DFT results

Task: estimate the one-shot HSE06 on r²SCAN+rVV10 orbitals and geometries result for a free-standing rutile (P42/mnm) SnO2(110) slab with 6 cation layers (dopants in the surface cation layer: 1 Ge for Sn in a bare 2×1 cell of 43 Å²) (remark: the same calculation in r2SCAN+rVV10 missed its lab check).
Answer: segregation energy of Ge from the film's middle, negative if favorable -0.136 eV per Ge

Task: estimate the r²SCAN+rVV10 result for a slab model of the tetragonal ZrO2 (101) surface (P42/nmc, free-standing, 6 cation layers) (indexed on a 3.6 × 3.6 × 5.2 Å cell, with 2 H2O taken up on each face, doped with 1 Ge for Zr per 45 Å² cell, dopants in the outermost cation layer) (remark: this method missed its lab check).
Answer: segregation energy of Ge from the film's middle, negative if favorable -0.481 eV per Ge